First-principles data

| crystal | system | functional | remark | result |
|---|---|---|---|---|
| N vacancy close to the Si(001)/Si₃N₄ interface | d = 1.6 Å from interface 2 into a-Si₃N₄, local coordination 3 × Si | DFT (r2SCAN) | one site in one model; one charge is only metastable; the glass itself may hold the carrier; the same calculation in HSE06 missed its lab check | (+1/0) charge transition level above the Si VBM 1.75 eV |
| O-site vacancy in amorphous quaternary In–Ga–Zn–O, In:Ga:Zn = 5:1:3 | number of atoms: 168, sample index: 5 | HSE06 (relaxed in HSE06) + transition-state theory with r2SCAN prefactors | a learned potential made the glass; not checked against measurements | log10(D [cm²/s]) (q = +2, T = 100 °C) -20.3; log10(D [cm²/s]) (q = +2, T = 200 °C) -16.2; log10(D [cm²/s]) (q = +2, T = 300 °C) -13.5; log10(D [cm²/s]) (q = +2, T = 400 °C) -11.7 |